Simulation summary

With HSE06-D3(BJ)//r²SCAN+rVV10, we obtain for the etch step (*Ge)2GeH2 + H(g) → (*Ge)GeH3 + *Ge• (H• breaking the Ge-Ge back bond; once the site has reacted with 1 H2) on Ge(100)-(2×1), with one H on each dimer atom (1.28 nm² cell) (remark: not checked against measurements) a ΔE (separated reactants → product) of -1.00 eV.
With r²SCAN ΔSCF, we obtain for an O atom (of a hydroxyl; neighbours Zn at 2.03 Å (which has 3 O), In at 2.23 Å (6 O); H at 0.985 Å; 0.98 Å from the defect) at interstitial H (charge +1; as a hydroxyl; nearest metals Zn at 2.4 Å, In at 2.6 Å, Zn at 2.8 Å, Ga at 3.2 Å and Ga at 3.4 Å) in amorphous InGaZnO_x (In/Ga/Zn molar ratio 3/2/1) (remark: a learned potential made the glass; without the cell's charged background, about 0.2 eV higher per unit of positive charge) a ΔE_B(O 1s) with respect to the pristine-film O average of 0.89 eV.
Calculations on an O vacancy with added 2 Cl (charge 0; 0.9 Å into the amorphous InGaZnO4 from the interface; nearest its centre are Al at 1.3 Å, O at 1.3 Å and O at 1.9 Å) in a stack of Al₂O₃ on InGaZnO₄ (both amorphous) with PBEsol on HSE06 geometries (remark: atoms' shifts narrowly missed their lab check; one small model of the interface; includes a wider rearrangement of the stack) yield a defect-induced O 1s BE shift in the initial-state approximation (one atom, 3.3 Å from the defect center) of -0.37 eV, a defect-induced Ga 2p BE shift in the initial-state approximation (one atom, 3.4 Å from the defect center) of 0.48 eV, a defect-induced O 1s BE shift in the initial-state approximation (one atom, 3.7 Å from the defect center) of 0.02 eV, a defect-induced Zn 2p BE shift in the initial-state approximation (one atom, 3.8 Å from the defect center) of 0.41 eV, a defect-induced O 1s core-level binding energy shift (initial-state approximation, single atom at 4.2 Å from the defect centre, lower-valued of 2 groups there) of -0.06 eV and a defect-induced ΔE_B(O 1s) (initial state, one atom 4.2 Å from the defect center, higher of 2 distinct values there) of 0.45 eV.
Calculations on the surface step NH₃* + I* → NH₂* + HI* on an Mo(321) slab carrying 6.3 preadsorbed I atoms per nm² (supercell area of 1.11 nm²) with r²SCAN+rVV10//rev-vdW-DF2 (remark: the same calculation in rev-vdW-DF2 missed its lab check on clean surfaces' barriers) yield an activation energy E_a (reference: reactants adsorbed separately) of 2.04 eV and a difference in gas-referenced transition-state energy between the covered and clean surfaces (covered − clean) of 1.59 eV.
With HISS, we obtain for interstitial oxygen near the 4H-SiC(0001)/Al₂O₃ interface (0.4 Å into the amorphous Al2O3 from interface 2, the C face, (000-1), of 4H-SiC against Al2O3, bonded to 3 Si at charge +2, bonded to 2 Al + 1 C at charge -2, Fermi level at the VBM of 4H-SiC, against O2 molecules) (remark: one site in one model; includes a wider rearrangement of the stack; the defect moves or rebonds away from this site; not checked against measurements) a defect formation energy in charge state -2 of 0.53 eV.
With HSE06, we obtain for a vanadium atom occupying a silicon lattice site in β-silicon nitride (charge -2, spin 3/2, about Cs symmetry, nucleus: Si with 4 N at 1.63 to 1.76 Å, 2.95 Å from the atom with the most spin, mean of 2 alike) (remark: the isotropic part lacks core polarization) a ²⁹Si principal hyperfine coupling constant (smallest in magnitude) of -5.95 MHz, an intermediate-magnitude principal value of the ²⁹Si hyperfine tensor of -7.26 MHz and a ²⁹Si principal hyperfine coupling constant of largest magnitude of -8.52 MHz.
Calculations on the reaction SiH2Cl2* → SiH2Cl* + Cl* on Si-terminated CoSi2(111) precovered with 3.4 (EtCp) per nm² (1.49 nm² cell) with harmonic transition-state theory on optB88-vdW//rev-vdW-DF2 (remark: the same calculation in rev-vdW-DF2 missed its lab check on clean surfaces' barriers; the layer has a lower arrangement that the search missed; only an estimate, as no saddle converged) yield a log10 of the forward rate constant in s⁻¹ at 200 °C of -10.0, a log10 of the forward rate constant in s⁻¹ at 300 °C of -6.0, a log10 of the forward rate constant in s⁻¹ at 400 °C of -3.2 and a log₁₀ of the reaction probability per gas-surface collision at 300 °C, without blocking by the layer of -17.6.
Calculations on SiHSiH(ads) on Ir(100) with r²SCAN+rVV10//rev-vdW-DF2 (remark: the same calculation in rev-vdW-DF2 missed its lab check; some starts fell apart, so it may be short-lived) yield a formation energy w.r.t. SiH₄(g) + H₂(g) of -3.82 eV.